lithium tetraiodogallate in I-4, tetragonal, neutral point defect V(Li), 48-atom supercell by r2SCAN → total spin magnetic moment of the cell 1 Bohr magnetons, maximum site-projected spin moment 0.103 Bohr magnetons